Computed values

Calculations on BaSrZn₂O₂Te₂ (P3m1) with DFT-r2SCAN yield a Ba-site Vzz of 12.4 ×10²¹ V/m², a Ba quadrupolar asymmetry parameter ηQ of 0.00, an absolute value of eQV_zz/h at the barium nucleus of 70.9 MHz, a highest nuclear quadrupole resonance frequency of barium of 35.5 MHz, a Sr-site Vzz of 9.16 ×10²¹ V/m² and a Sr quadrupolar asymmetry parameter ηQ of 0.00. Calculations on La₃Ga₂AlO₉ (P-3m1) with DFT-r2SCAN yield a Ga-site Vzz of -0.095 ×10²¹ V/m², a Ga quadrupolar asymmetry parameter ηQ of 0.00, an absolute value of eQV_zz/h at the gallium nucleus of 0.392 MHz, a highest nuclear quadrupole resonance frequency of gallium of 0.196 MHz, an Al-site Vzz of 0.061 ×10²¹ V/m² and an Al quadrupolar asymmetry parameter ηQ of 0.00.